DFT results

| Crystal | Symmetry | Functional | Result |
|---|---|---|---|
| GeNb3S6 | P63/mcm | DFT-r2SCAN | ε_2^inter(3 eV) 11; ε_2^inter(5 eV) 14 |
| C24H26Cl2CoN4O16 | P-1 | r²SCAN+rVV10 | stiffness matrix element C45 -1.8 GPa; stiffness matrix element C46 -1.2 GPa; stiffness matrix element C56 -2.3 GPa |
| ordered Ba0.5Ca0.5Zn | P4/mmm | DFT-r2SCAN | DOS at the Fermi level 0.75 per eV per atom |
| BiCrUO6 (bismuth chromium uranium oxide) | P-31c | r²SCAN+U | effective mass of holes in the a–b plane 25 m₀; hole effective mass along the c axis 8.6 m₀ |